Calculated properties

r2SCAN meta-GGA run on PdGaSi (F-43m) finished: silicon 3p occupation number per atom = 2.6, band center ε_3p − EF of occupied Si states = -3.71 eV
r2SCAN meta-GGA run on ZrTi2PdN (P4/mmm) finished: zirconium 4d occupation number per atom = 2.9, band center ε_4d − EF of occupied Zr states = -2.46 eV, titanium 3d occupation number per atom = 2.7, band center ε_3d − EF of occupied Ti states = -1.93 eV, palladium 4d occupation number per atom = 9.2, band center ε_4d − EF of occupied Pd states = -3.44 eV
r2SCAN meta-GGA run on Sr6NiAu2 (R-3) finished: nickel 3d occupation number per atom = 9.2, band center ε_3d − EF of occupied Ni states = -1.24 eV, gold 5d occupation number per atom = 9.9, band center ε_5d − EF of occupied Au states = -4.83 eV
r2SCAN meta-GGA run on tetragonal V5Si3 finished: vanadium 3d occupation number per atom = 4.1, band center ε_3d − EF of occupied V states = -1.81 eV, silicon 3p occupation number per atom = 3.1, band center ε_3p − EF of occupied Si states = -3.74 eV